Calculated properties

Formula & Case & Method & Remark & Result \\
\hline
non-crystalline In–Ga–Zn oxide with [In]:[Ga]:[Zn] = 1:1:2 & Zn atom (bonded to 4 O; to 5 O without the defect; 2.61 Å from the defect) at interstitial H (charge -1; as a hydroxyl; nearest metals Zn at 2.5 Å, Zn at 2.6 Å, Zn at 2.6 Å, Zn at 2.6 Å and In at 2.7 Å) & DFT (r2SCAN) & such values missed their lab check; a learned potential made the glass; it may ionize in a larger cell; metals trap two of the electrons, and in HSE06 such forms are almost never as stable as charge +1; includes a lasting rearrangement of the glass; the sign means little, as η is near 1 & quadrupole coupling C_Q of ⁶⁷Zn 22.5 MHz; field-gradient asymmetry η 0.92 \\
a-Ga-Zn-O (cation ratio Ga:Zn = 1:2) & Zn atom (bonded to 4 O at 1.94 to 2.02 Å) (the lower in coupling of 2 such), melt-quench model no. 7, without defects & LAK on r2SCAN geometries & such values missed their lab check; a learned potential made the glass & quadrupole coupling C_Q of ⁶⁷Zn -13.9 MHz \\
a-In-Zn-O (cation ratio In:Zn = 1:5) & Zn atom (bonded to 4 O at 1.91 to 2.06 Å), melt-quench model no. 5, without defects & LAK on r2SCAN geometries & such values missed their lab check; a learned potential made the glass & quadrupole coupling C_Q of ⁶⁷Zn 16.6 MHz \\
amorphous In-Ga-Zn oxide (In:Ga:Zn = 2:1:3) & Zn atom (bonded to 5 O at 1.88 to 2.32 Å), defect-free, quenched sample 6 & r2SCAN with semicore states & such values missed their lab check; a learned potential made the glass & quadrupole coupling C_Q of ⁶⁷Zn -30.9 MHz \\
a-In-Zn-O (cation ratio In:Zn = 1:3) & Zn atom (bonded to 4 O; 3.43 Å from the defect) at an O vacancy holding one H (charge -1; as H on metal; the missing O was bonded to 2 In and 2 Zn; nearest metals Zn at 1.9 Å, In at 1.9 Å, Zn at 2.1 Å, In at 2.4 Å and Zn at 2.7 Å) & DFT (r2SCAN) & such values missed their lab check; a learned potential made the glass; it may ionize in a larger cell; metals trap two of the electrons, and in HSE06 such forms are almost never as stable as charge +1 & quadrupole coupling C_Q of ⁶⁷Zn -31.8 MHz; field-gradient asymmetry η 0.30 \\
a-Ga-Zn-O (cation ratio Ga:Zn = 2:1) & Zn atom (bonded to 3 O; 3.02 Å from the defect) at an O vacancy (charge +2; the missing O was bonded to 2 Ga and 1 Zn; nearest metals Zn at 2.6 Å, Zn at 3.0 Å, Ga at 3.1 Å, Ga at 3.2 Å and Ga at 3.6 Å) & DFT (r2SCAN) & such values missed their lab check; a learned potential made the glass & quadrupole coupling C_Q of ⁶⁷Zn 54.3 MHz; field-gradient asymmetry η 0.38 \\
non-crystalline In–Ga–Zn oxide with [In]:[Ga]:[Zn] = 2:1:2 & Zn atom (bonded to 4 O; 3.84 Å from the defect) at an O vacancy (charge 0; the missing O was bonded to 3 In and 1 Zn; nearest metals In at 1.7 Å, Zn at 1.8 Å, In at 2.1 Å, In at 2.6 Å and Zn at 3.5 Å) & LAK on r2SCAN geometries & such values missed their lab check; a learned potential made the glass & quadrupole coupling C_Q of ⁶⁷Zn -24.5 MHz \\
amorphous In-Zn oxide (In:Zn = 1:1) & Zn atom (bonded to 4 O; 3.64 Å from the defect) at an O vacancy holding one H (charge -1; as H on metal; the missing O was bonded to 1 In and 2 Zn; nearest metals Zn at 1.7 Å, Zn at 1.9 Å, In at 2.1 Å, Zn at 3.3 Å and Zn at 3.5 Å) & LAK on r2SCAN geometries & such values missed their lab check; a learned potential made the glass; it may ionize in a larger cell; metals trap two of the electrons, and in HSE06 such forms are almost never as stable as charge +1; the sign means little, as η is near 1 & quadrupole coupling C_Q of ⁶⁷Zn -20.5 MHz \\
a-Ga-Zn-O (cation ratio Ga:Zn = 5:1) & Zn atom (bonded to 4 O at 1.90 to 2.09 Å), melt-quench model no. 6, without defects & r2SCAN with semicore states & such values missed their lab check; a learned potential made the glass & quadrupole coupling C_Q of ⁶⁷Zn 19.0 MHz \\
amorphous InGaZnO$_{4}$ (a-InGaZnO$_{4}$) & Zn atom (bonded to 4 O and 1 H; to 5 O without the defect; 1.75 Å from the defect) at an O vacancy with one H 2.6 Å away (charge -1; as H on metal; the missing O was bonded to 1 In, 1 Ga and 1 Zn; the metals nearest to the vacant site are In at 1.5 Å, Ga at 1.6 Å, Ga at 2.6 Å, Ga at 3.5 Å and Ga at 3.6 Å) & DFT (r2SCAN) & such values missed their lab check; a learned potential made the glass; the structure isn't a minimum in HSE06; metals trap two of the electrons, and in HSE06 such forms are almost never as stable as charge +1 & quadrupole coupling C_Q of ⁶⁷Zn 7.3 MHz; field-gradient asymmetry η 0.58 \\
a-Ga-Zn-O (cation ratio Ga:Zn = 1:5) & Zn atom (bonded to 4 O and 1 H; to 5 O without the defect; 1.80 Å from the defect) at interstitial H (charge -1; as H on metal; nearest metals Zn at 1.7 Å, Zn at 1.8 Å, Zn at 2.9 Å, Zn at 3.0 Å and Ga at 3.1 Å) & HSE06 on r2SCAN geometries & such values missed their lab check; a learned potential made the glass; usually not the lowest form at this charge & quadrupole coupling C_Q of ⁶⁷Zn -23.1 MHz \\
a-Ga-Zn-O (cation ratio Ga:Zn = 1:1) & Zn atom (bonded to 4 O; 2.44 Å from the defect) at interstitial H (charge -1; as a hydroxyl; nearest metals Zn at 2.4 Å, Zn at 2.4 Å, Zn at 2.5 Å, Zn at 2.6 Å and Ga at 2.7 Å) & DFT (r2SCAN) & such values missed their lab check; a learned potential made the glass; metals trap two of the electrons; includes a lasting rearrangement of the glass & quadrupole coupling C_Q of ⁶⁷Zn -16.7 MHz; field-gradient asymmetry η 0.53 \\
a-In-Zn-O (cation ratio In:Zn = 1:2) & Zn atom (bonded to 4 O; to 5 O without the defect; 3.95 Å from the defect) at an O vacancy holding one H (charge -1; as H on metal; the missing O was bonded to 2 In and 2 Zn; nearest metals Zn at 1.9 Å, In at 2.1 Å, Zn at 2.4 Å, In at 2.5 Å and Zn at 2.9 Å) & HSE06 on r2SCAN geometries & such values missed their lab check; a learned potential made the glass; it may ionize in a larger cell; metals trap two of the electrons, and in HSE06 such forms are almost never as stable as charge +1; includes a lasting rearrangement of the glass & quadrupole coupling C_Q of ⁶⁷Zn 22.2 MHz \\
non-crystalline In–Ga–Zn oxide with [In]:[Ga]:[Zn] = 1:1:4 & Zn atom (neighbours O at 1.87, 1.88 and 1.88 Å; nearest metal Zn at 2.99 Å; 2.47 Å from the defect) at an O vacancy (charge +2; the missing O was bonded to 4 Zn; nearest metals Zn at 1.9 Å, Zn at 2.0 Å, Zn at 2.2 Å, Zn at 2.5 Å and Zn at 3.4 Å) & HSE06 on r2SCAN geometries & such values missed their lab check; a learned potential made the glass; includes a lasting rearrangement of the glass & quadrupole coupling C_Q of ⁶⁷Zn 56.1 MHz; field-gradient asymmetry η 0.19 \\
non-crystalline In–Ga–Zn oxide with [In]:[Ga]:[Zn] = 5:1:3 & Zn atom (bonded to 4 O; 3.45 Å from the defect) at an O vacancy holding two H (charge 0; as two H on metals; the missing O was bonded to 2 In, 1 Ga and 1 Zn; nearest metals Zn at 2.1 Å, Ga at 2.1 Å, In at 2.2 Å, In at 2.3 Å and In at 3.4 Å) & HSE06 on r2SCAN geometries & such values missed their lab check; a learned potential made the glass & quadrupole coupling C_Q of ⁶⁷Zn 26.3 MHz \\
non-crystalline In–Ga–Zn oxide with [In]:[Ga]:[Zn] = 1:4:1 & Zn atom (bonded to 3 O at 1.91 to 1.93 Å), melt-quench model no. 4, without defects & LAK on r2SCAN geometries & such values missed their lab check; a learned potential made the glass & quadrupole coupling C_Q of ⁶⁷Zn 48.5 MHz \\